With ωB97M-V//ωB97X-D3(BJ), we obtain for the gas-phase dissociation CuCp(C2H4)⁻ (rearranged) → Cu(C2H4) + Cp⁻ (remark: not checked against measurements; the ion is at best metastable; a dipole-bound anion wouldn't show in this basis) a fragmentation energy at 0 K of 1.79 eV. With ωB97M-V//ωB97X-D3(BJ), we obtain for removal of one neutral iodine atom from NH2I⁺ in vacuum to leave NH2⁺ (remark: not checked against measurements) a fragmentation energy at 0 K of 3.96 eV. Calculations on the gas-phase dissociation Rh(CO)(PMe3)⁺ → Rh(CO) + PMe3⁺ with ωB97M-V//ωB97X-D3(BJ) (remark: not checked against measurements) yield a fragmentation energy at 0 K of 3.33 eV. With ωB97M-V//ωB97X-D3(BJ), we obtain for the gas-phase dissociation PHMe⁻ → PH + CH3⁻ (remark: not checked against measurements) a fragmentation energy at 0 K of 3.73 eV. Calculations on the gas-phase dissociation TeHMe⁺ → TeH⁺ + CH3 with ωB97M-V//ωB97X-D3(BJ) (remark: not checked against measurements) yield a fragmentation energy at 0 K of 2.91 eV. With ωB97M-V//ωB97X-D3(BJ), we obtain for bond cleavage in gaseous TaCl5(C2H4)⁻ yielding TaCl4(C2H4)⁻ and a neutral Cl atom (remark: not checked against measurements) a fragmentation energy at 0 K of 3.03 eV. Calculations on bond cleavage in gaseous RhF(CO)3⁻ yielding Rh(CO)3⁻ and a neutral F atom with ωB97M-V//ωB97X-D3(BJ) (remark: not checked against measurements) yield a fragmentation energy at 0 K of 3.35 eV. With ωB97M-V//ωB97X-D3(BJ), we obtain for NO⁺ formation by elimination of neutral Ir(CO)3 from gas-phase Ir(CO)3(NO)⁺ (remark: not checked against measurements; far from the other functionals) a fragmentation energy at 0 K of 3.28 eV. With ωB97M-V//ωB97X-D3(BJ), we obtain for removal of one neutral fluorine atom from HfF3(NH2)⁺ in vacuum to leave HfF2(NH2)⁺ (remark: not checked against measurements) a fragmentation energy at 0 K of 4.10 eV. Calculations on Be(OH)⁺ formation via neutral loss of OH from Be(OH)2⁺ in the gas phase with ωB97M-V//ωB97X-D3(BJ) (remark: not checked against measurements) yield a fragmentation energy at 0 K of 2.56 eV. Calculations on removal of one neutral fluorine atom from RuFCl⁺ in vacuum to leave RuCl⁺ with ωB97M-V//ωB97X-D3(BJ) (remark: not checked against measurements) yield a fragmentation energy at 0 K of 2.92 eV. With ωB97M-V//ωB97X-D3(BJ), we obtain for Sb(SH)2⁺ formation via neutral loss of SH from Sb(SH)3⁺ in the gas phase (remark: not checked against measurements) a fragmentation energy at 0 K of 1.11 eV.